CdSnP<sub>2</sub> chalcopyrite, Mn dopant on a Cd site (Mn<sub>Cd</sub>), 1 in 8 by DFT-r2SCAN -> substitution energy -0.31 eV
RuN<sub>2</sub> in Pnnm, Br dopant on a N site (Br<sub>N</sub>), 1 in 16 by DFT-HSE06 -> substitution energy 2.46 eV
Sc<sub>4</sub>HfRu in P4/mmm, W dopant on a Sc site (W<sub>Sc</sub>) (13-fold site), 1 in 16 by r2SCAN+SOC (remark: doubtful: it includes the strain energy of another functional's geometry) -> substitution energy 1.98 eV
TaSn<sub>2</sub>PtSe<sub>8</sub> in P3m1, S dopant on a Se site (S<sub>Se</sub>) (site 5 of 8), 1 in 32 by DFT-r2SCAN (remark: doubtful: it includes the strain energy of another functional's geometry) -> substitution energy 0.03 eV
ZrTi2V3C6 in C2/m, Mn substituting for Ti, 1 in 4 by SevenNet-l3i5 (machine-learned potential) -> substitution energy 2.75 eV
Os<sub>2</sub>B<sub>3</sub> in P6<sub>3</sub>/mmc, Ag dopant on an Os site (Ag<sub>Os</sub>), 1 in 16 by DFT-r2SCAN (remark: doubtful) -> substitution energy 4.09 eV
BaPt<sub>4</sub>B<sub>4</sub> in I4/m, C dopant on a B site (C<sub>B</sub>), 1 in 12 by r2SCAN+SOC (remark: doubtful: it includes the strain energy of another functional's geometry) -> substitution energy 2.48 eV
CuAlSSe in I212121, Ga substituting for Al, 1 in 8 by PET-OMAD-S (machine-learned potential) -> substitution energy 0.73 eV
Pt2PdZn4 in I4/mmm, Cd substituting for Zn, 1 in 16 by PET-MAD-S 1.6 (machine-learned potential) -> substitution energy 0.51 eV
scheelite-type BaMoO<sub>4</sub> in I4<sub>1</sub>/a, Ni dopant on a Mo site (Ni<sub>Mo</sub>), 1 in 4 by DFT-HSE06 -> substitution energy 10.70 eV
La<sub>3</sub>GeSe<sub>2</sub> in C2/m, Si dopant on a Ge site (Si<sub>Ge</sub>), 1 in 5 by AM05 (remark: doubtful: it includes the strain energy of another functional's geometry) -> substitution energy 0.40 eV
BaIrO<sub>3</sub> in C2/c, Sc dopant on a Ba site (Sc<sub>Ba</sub>) (10-fold site), 1 in 6 by DFT-HSE06 (remark: doubtful: the cell isn't fully relaxed) -> substitution energy -1.08 eV
WSSe in P-6m2, Nb dopant on a W site (Nb<sub>W</sub>) (next to 6 S), 1 in 8 by PET-OMat-S+D3(BJ) (machine-learned potential) -> substitution energy -1.05 eV
Pt<sub>5</sub>InGe in P4/mmm, Ir dopant on a Pt site (Ir<sub>Pt</sub>) (12-fold site), 1 in 20 by DFT-r2SCAN -> substitution energy 1.23 eV
CaWO4 in C2/c, Zr substituting for Ca, 1 in 4 by AM05 (remark: doubtful: it includes the strain energy of another functional's geometry) -> substitution energy 1.77 eV
Pt<sub>3</sub>AgCu<sub>8</sub> in Pmmm, Fe dopant on a Pt site (Fe<sub>Pt</sub>) (next to 12 Cu), 1 in 12 by r2SCAN+rVV10 -> substitution energy 1.30 eV